Computed values

| Crystal | Space group | System | Theory | Remark | Result |
|---|---|---|---|---|---|
| gaseous Rh(C2H4)2(acac) | - | acac: acetylacetonate | PBE0-D3(BJ) | - | electric dipole moment 1.60 D; HOMO energy (E$_{HOMO}$) -5.96 eV; calculated HOMO-LUMO gap 4.79 eV; zero-point vibrational energy (ZPVE) 585.3 kJ mol⁻¹; S$_{m}$° (T = 298 K) 488 J/(mol K) |
| formation of the Br⁺ fragment ion from gaseous GaOBr⁺ by neutral loss of GaO | - | - | ωB97M-V//ωB97X-D3(BJ) | not checked against measurements | D(0 K) 4.90 eV |
| uncovered (111) face of iridium | - | O atom (in C4CrO4; bonded to C; O-C 1.17 Å) of reacted Cr(CO)6 (split into C4CrO4 (on Ir) and 2 × CO (on Ir)), coverage 0.98 per nm² | RPBE ΔSCF on r2SCAN+rVV10 geometries | not checked against measurements; other products may be lower | O 1s core-electron binding energy shift (ΔCEBE) relative to O bound to C in an isolated Cr(CO)$_{6}$ molecule once the adsorbate-free substrate's work function is added -3.57 eV |
| amorphous In-Ga-Zn oxide (In:Ga:Zn = 5:1:6) | - | O atom (bonded to 2 In and 2 Zn at 1.93 to 2.44 Å), defect-free, quenched sample 3 | DFT (r2SCAN) | such values missed their lab check; a learned potential made the glass | ¹⁷O quadrupolar coupling constant C_Q 2.50 MHz; quadrupole asymmetry parameter η 0.62 |
| SiH2F adsorbed on Si-terminated CoSi2(111) | - | - | rev-vdW-DF2 | - | Bader charge on the adsorbate (net) -0.01 e; ΔWF on adsorption, 1.12 nm² per adsorbate 0.29 eV; top harmonic vibrational frequency of the adsorbed species 2090 1/cm |
| a-HfO$_{2}$ (6.7 OH/nm²) | - | (cyclopentadienyl)tris(dimethylamido)hafnium adsorbed on a full inhibitor layer of isopropanol (bound by iPrOH + OH* → C3H7O* + H2O; 5.0 per nm²), 1.19 nm² cell | transition-state theory on ωB97M-V//r2SCAN+rVV10 | not checked against measurements; one patch of a glass that a learned potential made; with estimated vibrations | Arrhenius desorption activation energy of the intact molecule at 250 °C 0.78 eV; log10 of the rate coefficient for molecular desorption in s⁻¹ at 150 °C 9.8; log10 of the rate coefficient for molecular desorption in s⁻¹ at 250 °C 11.6; log10 of the rate coefficient for molecular desorption in s⁻¹ at 350 °C 12.8 |
| dissociative electron capture by gaseous ZrF$_{3}$(NH$_{2}$) to give ZrF$_{2}$(NH$_{2}$) + F⁻ | - | - | B2GP-PLYP-D3(BJ)//ωB97X-D3(BJ) | not checked against measurements | thermodynamic threshold energy at 0 K 3.31 eV |
| MoOCl4 adsorbed on α-quartz SiO2(0001) with 9.7 geminal silanols per nm² | - | coverage 0.70 per nm², intact | r2SCAN+rVV10 | - | adsorption-induced deformation energy of the surface 0.27 eV; E(adsorbate in adsorbed geometry) − E(relaxed free adsorbate) 0.18 eV; interaction energy between the deformed adsorbate and the deformed surface -1.25 eV; nonlocal dispersion contribution to the adsorption energy -0.41 eV; zero-point energy change upon adsorption (ΔZPE) 0.02 eV; top harmonic vibrational wavenumber of the adsorbate 1050 1/cm |
| initially bare bixbyite In2O3(111), after replacing 1.7 O per nm² by 2 Br each | - | reaction O(surface) + 2 HBr(g) → 2 Br(surface) + H2O(g), 1.78 nm² cell | RPBE//r2SCAN+rVV10 | not checked against measurements | integral reaction energy at this coverage, averaged from zero coverage -2.29 eV; incremental reaction energy, averaged from 0.6 per nm² up to this coverage -2.17 eV |
| the aqueous cleavage of the Si-N bond of Si(NH2)2(OH)-NHSiH3 (a cluster model of silicon nitride) by HF with HCl | - | 3 further explicit waters, etchant at 1 mol/L, its parts already together, associative path | LC-ωPBE-D3(BJ)/SMD//B3LYP-D4 | this method missed its lab check | ΔG of adduct intermediate IM4 with respect to the separate reactants at 25 °C -133.2 kJ mol⁻¹; Gibbs free energy at 25 °C of the fifth transition structure (breaking Si–N bond) referenced to the infinitely separated reactants -101.6 kJ mol⁻¹; G(product complex) − G(separated reactants) at 25 °C -140.5 kJ mol⁻¹ |
| 5-layer stack of BN in Ab Bc Cb Ba Ab stacking | - | sites lettered from the bottom, anions in capitals | HSE06 on r2SCAN+rVV10 geometries | not checked against measurements | calculated bandgap 5.40 eV |
| vacancy-compensated Ba-doped Pca2₁ HfO$_{2}$, Ba on 3.12% of cation sites and vacancies on 1.56% of O sites | - | (111) film at +3% biaxial strain, one quasi-random Hf31BaO63 cell, single domain, axis 1 the long one and 3 along the polarization as counted from fluorite | r2SCAN+rVV10 | not checked against measurements; functionals disagree widely | e33 -2.28 C/m² |
| H at an interstitial site in amorphous In-Ga oxide (In:Ga = 1:5 at. ratio) | - | 180-atom sample no. 3 | HSE06 + transition-state theory with r2SCAN prefactors | a learned potential made the glass; the activation energy is too high, to judge by measurements | log10 diffusion coefficient (cm²/s) of the defect with charge +1 at T = 100 °C -22.5; log10 diffusion coefficient (cm²/s) of the defect with charge +1 at T = 200 °C -17.9; log10 diffusion coefficient (cm²/s) of the defect with charge +1 at T = 300 °C -14.8; log10 diffusion coefficient (cm²/s) of the defect with charge +1 at T = 400 °C -12.7 |
| polar orthorhombic (Pca21) ZrO2 with La on 6.25% of the cation sites and compensating vacancies on 1.56% of the O sites | - | stress-free, one quasi-random Zr30La2O63 cell | r2SCAN+rVV10 | - | ECN of La 6.6; mean interatomic distance from La to its bonded neighbors 2.396 angstrom; ECN of Zr 6.6; mean interatomic distance from Zr to its bonded neighbors 2.144 angstrom; ECN of O 3.3; mean interatomic distance from O to its bonded neighbors 2.149 angstrom |
| clean W(110) single-crystal surface | - | ordered monolayer of the amine C4H11N (R-NH2 → RNH2*, R = butyl), 4.72 molecules per nm², 1 per cell | rev-vdW-DF2 | - | number of tail bonds in the gauche conformation 0 per cell; mean number of adsorbate–substrate bonds 1 per molecule; length of the bond between the molecule's nitrogen atom and the surface tungsten atom 2.32 angstrom |
| amorphous InGaZnO4 of low density (4.75 g/cm³) | - | O atom (neighbours Ga at 1.86 Å (which has 3 O), Zn at 1.95 Å (4 O), In at 2.16 Å (5 O); 2.8 Å from the defect) at an O vacancy holding two H (charge 0; as two H on metals; the missing O was bonded to 2 In, 1 Ga and 1 Zn; nearest metals Zn at 2.0 Å, Ga at 2.4 Å, In at 2.5 Å, In at 2.5 Å and Ga at 3.3 Å) | LAK ΔSCF on r2SCAN geometries | not checked against measurements; a learned potential made the glass | oxygen 1s core-level binding energy minus its mean value in the film without defects 0.04 eV |
| V_O in a-In-Ga-O (In:Ga = 1:2) | - | 180-atom sample no. 1 | HSE06 (relaxed in HSE06) | a learned potential made the glass; not checked against measurements; the RPA puts such levels lower in energy; corrected for the glass's own relaxation | energy of the conduction band minimum relative to the (+2/0) transition level, between each charge state's most favourable site -0.20 eV |
| the reaction AlHF2* → AlF2* + H* on Al/Co-terminated CoAl(110) | - | - | rev-vdW-DF2 | this method puts whole depositions too far uphill | reaction energy E$_{rxn}$, non-interacting separate adsorbates -0.05 eV |
| elementary step Si$_{3}$H$_{8}$* → SiH$_{3}$SiHSiH$_{3}$* + H* on the Si-terminated (011) surface of MnP-type RhSi (axes b < a < c) | - | - | RPBE//rev-vdW-DF2 | it probably has a faster way to split | transition-state energy referenced to the vapor-phase reactant 0.69 eV |
| Cl–Cu pair (neutral atoms, isolated) | - | lowest electronic state found, the interaction energy over the bare nuclei's repulsion | scalar-relativistic r2SCAN | not checked against measurements | screening function at an interatomic distance of 0.2 Å 0.263; screening function at an interatomic distance of 0.25 Å 0.205; screening function at an interatomic distance of 0.3 Å 0.159; screening function at an interatomic distance of 0.35 Å 0.124; screening function at an interatomic distance of 0.4 Å 0.0989; screening function at an interatomic distance of 0.45 Å 0.0806 |
| GaN(0001) with its top Ga layer fully capped by OH and H$_{2}$O in a 3:1 ratio | - | surface O atom (bonded to Ga, and to Mo of the adsorbate; 0.1 Å below the adsorbate-free surface's top heavy atom) beside the adsorbed product of the step O-H* + MoO2Cl2 → O-MoO2Cl* + HCl, coverage 0.95 per nm² | r2SCAN on r2SCAN+rVV10 geometries | the slab has an unscreened polarization field; the surface is metastable, as it has a lower form; the product may have lower forms | Bader charge on O in the ground state -1.15 e; Q$_{Bader}$ of O (final state, incl. core-hole charge) -0.72 e |
| PtAl | P2$_{1}$3 | C$_{i}$ | DFT (r2SCAN) | - | Ω$_{rel}$ (supercell size: 216 sites) 9.5 Å3; d$_{min}$(defect–Al) 2.07 angstrom; Q$_{Bader}$(C), defect atom -1.62 e |
| gas-phase dissociation TaCl4(NEt2)⁺ → TaCl3(NEt2) + Cl⁺ | - | - | ωB97M-V//ωB97X-D3(BJ) | not checked against measurements; the ion is at best metastable | D(0 K) 8.32 eV |
| an isolated pair of neutral Kr and Lu atoms | - | lowest electronic state found, classical scattering by the repulsive part of the potential, by centre-of-mass energy | scalar-relativistic r2SCAN | not checked against measurements | momentum-transport cross section for collisions at 100 eV 5.10 Å²; momentum-transport cross section for collisions at 300 eV 3.17 Å²; momentum-transport cross section for collisions at 1000 eV 1.75 Å²; momentum-transport cross section for collisions at 3000 eV 0.977 Å² |
| splitting of SiF$_{3}$–CH$_{3}$ (a cluster mimicking low-k organosilica) at the Si–C bond by HF under aqueous conditions | - | 2 further explicit waters, etchant at 1 mol/L, associative path | ωB97M-V/C-PCM//B3LYP-D4 | this method missed its lab check | reactant-complex free energy at 25 °C, referenced to the free reactants 34.0 kJ mol⁻¹; activation free energy ΔG‡ from the isolated reactants to TS1 at 25 °C (H transfer with formation of the Si-F bond) 50.3 kJ mol⁻¹; free energy of the adduct intermediate relative to the isolated reactants at 25 °C 53.4 kJ mol⁻¹; Gibbs energy of the second transition state relative to the separated reactants (Si-O forms, Si-C breaks and 2 H transfers, 25 °C) 153.6 kJ/mol; G(product complex) − G(separated reactants) at 25 °C -55.4 kJ mol⁻¹ |
| reaction [YF$_{2}$(H$_{2}$O)$_{6}$]⁺ ⇌ [YF$_{2}$(OH)(H$_{2}$O)$_{4}$] + H$_{2}$O + H⁺ in aqueous solution | - | - | ωB97M-V/C-PCM//B3LYP-D4 with no outer waters and a literature proton hydration energy | the same calculation in ωB97M-V/SMD missed its lab check | −log K$_{a}$ at 25 °C 9.0 |
| the gas-phase dissociation VOF → VO + F | - | - | r2SCAN-D4//ωB97X-D3(BJ) | not checked against measurements | bond cleavage energy at 0 K 5.55 eV |
| gaseous V(O)H2 | - | name: dihydridooxovanadium | ωB97M-V//ωB97X-D3(BJ) | not checked against measurements; unsure, as CCSD(T) disagrees | first vertical ionization energy 9.52 eV |
| clean (111) facet of Cu | - | reaction Ru(dmbd)(CO)3 → Ru(dmbd)(CO)2* + CO* (Ru(dmbd)(CO)3 = tricarbonyl(2,3-dimethylbutadiene)ruthenium) at a full inhibitor layer of butanethiol (bound by BuSH → C4H9S* + ½ H2; 6.1 per nm²), less one molecule per cell,, 1.48 nm² cell | optB88-vdW//r2SCAN+rVV10 | not checked against measurements; a higher saddle may lie on the way; the inhibitors move aside, over an unknown barrier; the top may be a constrained point on the way into the layer | transition-state energy relative to the separated reactants 1.96 eV |
| wurtzite AlN with B on 4.17% of the cation sites | - | stress-free, one quasi-random Al46B2N48 cell, uniform polarization reversal through the layered hexagonal structure | DFT (PBEsol) | - | spontaneous polarization P$_{s}$ (half the switched charge along c) 136.0 μC/cm2 |
| Mo | Im-3m | Al on Mo's site | DFT (PBEsol) | this method missed its lab check | one third of the trace of the isotropic elastic dipole tensor, Tr(P)/3 (positive if the defect expands the lattice) -2.2 eV |
| clean (0001) facet of Ru | - | reaction MoO2Cl2 → MoOCl2* + O* at a full inhibitor layer of butylphosphonic acid (bound by BuPO3H2 → PC4H10O3* + ½ H2; 5.7 per nm²), 1.57 nm² cell | rev-vdW-DF2//r2SCAN+rVV10 | not checked against measurements; includes a rearrangement of the surface; other bonds change too; the inhibitors move aside, over an unknown barrier; the reference layer relaxed to a lower form | energy of the adsorbed products relative to the separated reactants -0.31 eV |